DFT results

formula & case & functional & remark & result \\
\hline
Cl$_{2}$ on the bare TiN(100) surface & coverage 0.86 per nm², reacted: split into 2 × Cl (on Ti), 1 Cl-Cl bond opened & r2SCAN+rVV10 & - & E$_{ads}$,nl (nonlocal dispersion part of the adsorption energy) -0.22 eV \\
GeBr4 adsorbed on bare Cu(111) & coverage 1.14 per nm², reacted: split into GeBr2 (on Cu) and 2 × Br (on Cu), 2 Br-Ge bonds opened & r2SCAN+rVV10 & - & E$_{ads}$,nl (nonlocal dispersion part of the adsorption energy) -0.92 eV \\
ClF$_{3}$ adsorbed on bare θ-TaN(0001), ending in Ta & coverage 1.12 per nm², reacted: split into Cl (on Ta) and 3 × F (on Ta), 3 Cl-F bonds opened & r2SCAN+rVV10 & the surface is metastable, as it has a lower form & E$_{ads}$,nl (nonlocal dispersion part of the adsorption energy) -0.45 eV \\
SiH2I2 adsorbed on bare Ge(100), with buckled dimers (p(2×2)) & coverage 0.78 per nm², reacted: split into SiH2I (on Ge) and I (on Ge), 1 I-Si bond opened & r2SCAN+rVV10 & - & E$_{ads}$,nl (nonlocal dispersion part of the adsorption energy) -0.40 eV \\
HCl on clean monoclinic HfO$_{2}$(-111) & coverage 0.76 per nm², reacted: split into Cl (on Hf) and H (on O), 1 Cl-H bond opened & r2SCAN+rVV10 & - & E$_{ads}$,nl (nonlocal dispersion part of the adsorption energy) -0.23 eV \\
XeF$_{2}$ on p(2×2)-O/Ru(0001), 0.25 ML O in hcp hollows & coverage 0.99 per nm², reacted: split into Xe (on Ru) and 2 × F (on Ru), 2 Xe-F bonds opened & r2SCAN+rVV10 & - & E$_{ads}$,nl (nonlocal dispersion part of the adsorption energy) -0.40 eV \\
O3 adsorbed on bare β-Ga2O3(010) & coverage 0.73 per nm², intact & r2SCAN+rVV10 & the program warned about an electronic state; the gap nearly closes, so it's sensitive to the cell and method; the surface is metastable, as it has a lower form & E$_{ads}$,nl (nonlocal dispersion part of the adsorption energy) -0.19 eV; change in zero-point energy upon adsorption 0.04 eV; harmonic wavenumber of the highest-frequency adsorbate mode 1073 1/cm \\
trisilylamine adsorbed on bare Ta(110) & coverage 0.81 per nm², reacted: split into Si3NH3 (on Ta) and 6 × H (on Ta), 6 Si-H bonds opened & r2SCAN+rVV10 & - & E$_{ads}$,nl (nonlocal dispersion part of the adsorption energy) -0.79 eV \\
GeCl$_{4}$/Co(0001), clean surface & coverage 1.19 per nm², reacted: split into Ge (on Co) and 4 × Cl (on Co), 4 Ge-Cl bonds opened & r2SCAN+rVV10 & - & E$_{ads}$,nl (nonlocal dispersion part of the adsorption energy) -0.86 eV \\